Calculated properties

melt-quenched amorphous BCNH (atomic ratio B:C:N:H = 20:38:18:24, ρ = 3.118 g/cm³); r2SCAN+rVV10 (remark: a learned potential made the glass; the glass is under strong stress; this method failed its lab check; its conductivities tend to be low); diffuson thermal conductivity (Allen-Feldman) at 300 K 2.00 W/(m K); 300 K thermal diffusivity 0.890 mm²/s
melt-quenched amorphous Si0.86Zn0.14Ox; r2SCAN+rVV10 (remark: a learned potential made the glass; this method failed its lab check; its conductivities tend to be low); diffuson thermal conductivity (Allen-Feldman) at 300 K 0.879 W/(m K); 300 K thermal diffusivity 0.509 mm²/s